DFT results

[vdW-DF-cx] tetragonal Sr2ZrSnO6 [I4/m, tetragonal], +0.75% biaxial strain in the (001) plane: conduction-band effective mass = 0.49 mₑ
[SCAN] monoclinic In2GeSiO7 [Cm, monoclinic], -1.5% biaxial strain in the (001) plane: conduction-band effective mass = 0.32 mₑ